(100)-oriented Na2SrCoO4 surface (I-4, No. 82), film 8.5 angstroms in thickness / r2SCAN meta-GGA / ionization energy 5.18 eV
Ga4TeSeS2 (Cm, No. 8) / HSE06+D3(BJ) / calculated band gap 1.84 eV
Mg2LaPd2 (I4/mmm) / DFT (PBEsol) / lowest optical phonon at the zone centre (negative if imaginary) 76.78 cm⁻¹
K2NbBr2I4 (C2/m, No. 12) / r2SCAN meta-GGA / density 4.097 g/cm³ / mean distance to the nearest neighbour 2.875 Å / lattice constant a 10.40 Å / lattice constant b 11.75 Å / lattice constant c 7.564 Å / β of the conventional cell 132.7 °
Sc4InN3 (P6_3/mmc, No. 194), neutral N vacancy (V_N) (site 2 of 2), vs. pure elements, 48 atoms/cell / r2SCAN+SOC (remark: doubtful: it includes the strain energy of another functional's geometry) / formation energy 4.90 eV
Cd2Hg2Zn3Te7 (Cm, No. 8), neutral Cd-on-Hg antisite (Cd_Hg) (site 2 of 2), vs. pure elements, 42 atoms/cell / vdW-DF3-opt2 (remark: doubtful: it includes the strain energy of another functional's geometry) / formation energy -0.64 eV
(010)-oriented AgIn5 surface (Cmmm, No. 65), film 13.1 angstroms in thickness / DFT (PBEsol) / work function 4.22 eV
PdAu12In6 (R-3), (0001) surface, 8.0 Å film / optB88-vdW (remark: doubtful) / density of states within about 0.2 eV of the Fermi level 0.278 states/eV per atom